Calculated properties

| formula | symmetry | functional | remark | energy of mixing from Na2SnF6 and Na2SnCl6 in the P-31m structure [meV/atom] |
|---|---|---|---|---|
| Cl₅FNa₂Sn | No. 8 | DFT (PBEsol) | doubtful: the cell and its end members may not have kept one structure | 6.039 |